{"formula": "cubic MgTiFe4", "sg": "F-43m, cubic", "case": "uniaxial [111] strain of +1%", "xc": "EAM (force field)", "energy relative to the unstrained cell [meV/atom]": 0.897, "uniaxial stress, positive in tension [GPa]": 2.034}
{"formula": "orthorhombic Ni5Al6", "sg": "Immm, orthorhombic", "case": "(001) biaxial strain, ε = +2%", "xc": "PET-OMat-S (machine-learned potential)", "energy relative to the unstrained cell [meV/atom]": 8.236, "mean in-plane stress, positive in tension [GPa]": 4.922}